PBEsol on HSE06 geometries run on 4H-carborundum, O-vacancy pair (O(C)–V(C)), 4H polytype, charge -1, spin 1/2, on the hexagonal site of C and the quasi-cubic site of C, about Cs symmetry, nucleus: C with 4 Si at 1.84 to 2.19 Å, 2.19 Å from the atom with the most spin, mean of 2 alike finished: ¹³C Fermi contact term a = 55.0 MHz, ¹³C anisotropic hyperfine parameter b (A∥ = a + 2b) = 3.95 MHz, net spin within the atom's Voronoi cell = 0.056 electrons
DFT-HSE06 run on C [Fd-3m], vacancy of C next to interstitial H, charge 0, spin 3/2, about C3v symmetry, nucleus: C with 3 C at 1.49 Å, with the most spin, mean of 3 alike (remark: a state with opposed spins is lower; not HSE06's ground state) finished: ¹³C Fermi contact term a = 64.1 MHz, ¹³C anisotropic hyperfine parameter b (A∥ = a + 2b) = 24.7 MHz, net spin within the atom's Voronoi cell = 0.654 electrons, atomic s spin population ρs (PAW sphere) = 0.040 electrons, PAW-sphere p spin population of the atom = 0.404 electrons
DD-PBE0 on HSE06 geometries run on α-Al2O3 [R-3c], C on Al's site next to interstitial H, charge +1, spin 1/2, about C1 symmetry, nucleus: C with 3 O at 1.38 to 1.40 Å, part of the defect and with the most spin (remark: this charge is never the stable one) finished: ¹³C Fermi contact term a = 433 MHz, ¹³C anisotropic hyperfine parameter b (A∥ = a + 2b) = 79.6 MHz, net spin within the atom's Voronoi cell = 0.679 electrons
DFT-HSE06 run on low quartz (silicon(IV) oxide), C-Ga pair (C(O)–Ga(Si)), charge 0, spin 1/2, about C1 symmetry, nucleus: C with 1 O at 1.38 Å, 1 Si at 1.83 Å and 1 Ga at 1.89 Å, part of the defect and with the most spin finished: ¹³C Fermi contact term a = 95.6 MHz, ¹³C anisotropic hyperfine parameter b (A∥ = a + 2b) = 71.7 MHz, net spin within the atom's Voronoi cell = 0.759 electrons, atomic s spin population ρs (PAW sphere) = 0.027 electrons, PAW-sphere p spin population of the atom = 0.383 electrons
r2SCAN on HSE06 geometries run on elemental silicon-I, As-C pair (As(Si)–C(i)), charge 0, spin 1/2, about Cs symmetry, nucleus: C with 2 Si at 1.85 to 1.86 Å and 1 As at 1.90 Å, part of the defect and with the most spin (remark: sensitive to the k-mesh; in a test radical the isotropic part was over 25% off the all-electron value) finished: ¹³C Fermi contact term a = 126 MHz, ¹³C anisotropic hyperfine parameter b (A∥ = a + 2b) = 55.7 MHz